Task: estimate the transition-state theory on rev-vdW-DF2//r2SCAN+rVV10 result for the reaction O-H* + Ru(EtCp)2 → O-Ru(EtCp)* + EtCpH (Ru(EtCp)2 = bis(ethylcyclopentadienyl)ruthenium) at a full inhibitor layer of methanesulfonic acid (bound by MeSO3H + OH* → CH3SO3* + H2O; 0.7 per nm²) on methylated a-SiO2 (SiOCH model) with 2.8 Si-CH3 and 1.4 OH per nm² (1.45 nm² surface unit cell, gas-phase pressure of 10 Pa) (remark: not checked against measurements; one patch of a glass that a learned potential made; the slab may have a lower form; with estimated vibrations).
Answer: log10 of the net rate per site in s⁻¹, ignoring competing reactions (150 °C) -23.6, log10 of the net rate per site in s⁻¹, ignoring competing reactions (250 °C) -18.5 and log10 of the net rate per site in s⁻¹, ignoring competing reactions (350 °C) -15.4

Task: estimate the transition-state theory on optB88-vdW//r2SCAN+rVV10 result for the reaction HfCl4 → HfCl3* + Cl* at a full inhibitor layer of pivalic acid (bound by tBuCOOH → C5H9O2* + ½ H2; 3.8 per nm²), less one molecule per cell, on bare Ru(0001) slab (1.57 nm² surface unit cell, gas-phase pressure of 10 Pa) (remark: not checked against measurements; from a constrained structure, not a true saddle; the inhibitors move aside, over an unknown barrier; the rate leaves out the wait in a deeper state, so may be far too fast; the top may be a constrained point on the way into the layer; with estimated vibrations).
Answer: log10 of the net rate per site in s⁻¹, ignoring competing reactions (150 °C) -1.7, log10 of the net rate per site in s⁻¹, ignoring competing reactions (250 °C) -1.4 and log10 of the net rate per site in s⁻¹, ignoring competing reactions (350 °C) -1.1

Task: estimate the transition-state theory on HSE06-D3(BJ)//r2SCAN+rVV10 result for the reaction PH3 → PH2* + H* on unpassivated, adsorbate-free p(2x2) Si0.5Ge0.5(100) with buckled surface dimers (1.22 nm² surface unit cell, gas-phase pressure of 10 Pa) (remark: r2SCAN+rVV10 missed its lab check on sticking probabilities; a by-product's leaving isn't counted; a lower path may exist; one random arrangement of the alloy; the product can fall back, so it assumes a further step that takes 1 s).
Answer: log10 of the net rate per site in s⁻¹, ignoring competing reactions (150 °C) 4.2, log10 of the net rate per site in s⁻¹, ignoring competing reactions (250 °C) 3.5, log10 of the net rate per site in s⁻¹, ignoring competing reactions (350 °C) 2.0 and log10 of the net rate per site in s⁻¹, ignoring competing reactions (450 °C) 0.2

Task: estimate the transition-state theory on ωB97M-V//r2SCAN+rVV10 result for the reaction C2H6ClOSi* + H* → C2H7ClOSi at a full inhibitor layer of dichlorodimethylsilane (bound by SiMe2Cl2 + H* → SiC2H6Cl* + HCl; 3.6 per nm²) on amorphous Al2O3 with 7.2 OH/nm² (simulation cell cross-section 1.11 nm²) (remark: r2SCAN+rVV10 missed its lab check on layers' densities and losses; one patch of a glass that a learned potential made; the loss may only thin the layer; the slab has a lower form).
Answer: log10 of the net rate per site in s⁻¹, ignoring competing reactions (150 °C) 2.5, log10 of the net rate per site in s⁻¹, ignoring competing reactions (250 °C) 5.6, log10 of the net rate per site in s⁻¹, ignoring competing reactions (350 °C) 7.3 and log10 of the net rate per site in s⁻¹, ignoring competing reactions (450 °C) 8.2

Task: estimate the transition-state theory on optB88-vdW//r2SCAN+rVV10 result for the reaction [C5H7O2]* + RuO4 → [C5H7O2]O2RuO2* at a full inhibitor layer of acetylacetone (enol) (bound by Hacac → C5H7O2* + ½ H2; 3.4 per nm²) on clean TiN (100) facet (1.78 nm² surface unit cell, gas-phase pressure of 10 Pa) (remark: not checked against measurements; each molecule is taken to wait as the bound ion; its electronic state is in doubt; the adsorbed precursor is ionized, so this holds only at about one per cell; the product can fall back, so it assumes a further step that takes 1 s; with estimated vibrations).
Answer: log10 of the net rate per site in s⁻¹, ignoring competing reactions (150 °C) -3.2, log10 of the net rate per site in s⁻¹, ignoring competing reactions (250 °C) -1.1 and log10 of the net rate per site in s⁻¹, ignoring competing reactions (350 °C) -1.2

Q: What does transition-state theory on optB88-vdW//r2SCAN+rVV10 give for the reaction RuCp2 → Ru(C5H5)* + C5H5* (RuCp2 = bis(cyclopentadienyl)ruthenium) on bare Mo(110) slab (1.12 nm² surface unit cell, gas-phase pressure of 10 Pa) (remark: r2SCAN+rVV10 missed its lab check on sticking probabilities; a higher saddle may lie on the way; crowded by its periodic images; the adsorbed molecule has a nearly broken bond; the product can fall back, so it assumes a further step that takes 1 s; with estimated vibrations)?
A: The log10 of the net rate per site in s⁻¹, ignoring competing reactions (150 °C) is 0.7, the log10 of the net rate per site in s⁻¹, ignoring competing reactions (250 °C) is 2.9, the log10 of the net rate per site in s⁻¹, ignoring competing reactions (350 °C) is 3.6 and the log10 of the net rate per site in s⁻¹, ignoring competing reactions (450 °C) is 3.1.

Task: estimate the transition-state theory on rev-vdW-DF2//r2SCAN+rVV10 result for the reaction N-H* + MoCl5 → N-MoCl4* + HCl at a full inhibitor layer of hexafluoroacetylacetone (enol) (bound by Hhfac + NH2* → C5HO2F6* + NH3; 1.7 per nm²), less one molecule per cell, on amorphous Si3N4, surface groups: 4.3 NH2/nm² + 4.3 NH/nm² (1.16 nm² surface unit cell, gas-phase pressure of 10 Pa) (remark: not checked against measurements; its edge-sharing tetrahedra may be unusually reactive; one patch of a glass that a learned potential made; the slab has a lower form; with estimated vibrations).
Answer: log10 of the net rate per site in s⁻¹, ignoring competing reactions (250 °C) -0.7, log10 of the net rate per site in s⁻¹, ignoring competing reactions (400 °C) -0.7 and log10 of the net rate per site in s⁻¹, ignoring competing reactions (550 °C) -0.7

Q: What does transition-state theory on rev-vdW-DF2//r2SCAN+rVV10 give for the reaction MoF6 → MoF5* + F* at a full inhibitor layer of acetylacetone (enol) (bound by Hacac → C5H7O2* + ½ H2; 2.7 per nm²), less one molecule per cell, on bare W(110) slab (1.48 nm² surface unit cell, gas-phase pressure of 10 Pa) (remark: not checked against measurements; from a constrained structure, not a true saddle; with estimated vibrations)?
A: The log10 of the net rate per site in s⁻¹, ignoring competing reactions (250 °C) is 4.2, the log10 of the net rate per site in s⁻¹, ignoring competing reactions (400 °C) is 4.1 and the log10 of the net rate per site in s⁻¹, ignoring competing reactions (550 °C) is 4.0.

Task: estimate the transition-state theory on rev-vdW-DF2//r2SCAN+rVV10 result for the reaction [C6H5S]* + Hf(NMe2)4 → NMe2* + [C6H5S]Hf(NMe2)3 (Hf(NMe2)4 = tetrakis(dimethylamido)hafnium) at a full inhibitor layer of benzenethiol (bound by PhSH → C6H5S* + ½ H2; 5.4 per nm²), less one molecule per cell, on bare Cu(111) slab (1.48 nm² surface unit cell, gas-phase pressure of 10 Pa) (remark: not checked against measurements; a higher saddle may lie on the way; an inhibitor lifts off the surface, over an unknown barrier; from a constrained structure, not a true saddle; with estimated vibrations).
Answer: log10 of the net rate per site in s⁻¹, ignoring competing reactions (150 °C) -26.5, log10 of the net rate per site in s⁻¹, ignoring competing reactions (250 °C) -22.5 and log10 of the net rate per site in s⁻¹, ignoring competing reactions (350 °C) -19.7

Q: What does transition-state theory on rev-vdW-DF2//r2SCAN+rVV10 give for the reaction Hf(NMe2)4 → HfC8H24N4(H)* (in which the surface's O-H bond parts, with what it took from the surface in brackets; Hf(NMe2)4 = tetrakis(dimethylamido)hafnium) at a full inhibitor layer of pivalic acid (bound by tBuCOOH + OH* → C5H9O2* + H2O; 3.3 per nm²), less one molecule per cell, on amorphous HfO2 with 6.7 OH/nm² (1.19 nm² surface unit cell, gas-phase pressure of 10 Pa) (remark: not checked against measurements; a product has no bond to the surface, and might desorb; an unconfirmed saddle; one patch of a glass that a learned potential made; the product can fall back, so it assumes a further step that takes 1 s; with estimated vibrations)?
A: The log10 of the net rate per site in s⁻¹, ignoring competing reactions (150 °C) is -16.8, the log10 of the net rate per site in s⁻¹, ignoring competing reactions (250 °C) is -17.6 and the log10 of the net rate per site in s⁻¹, ignoring competing reactions (350 °C) is -18.1.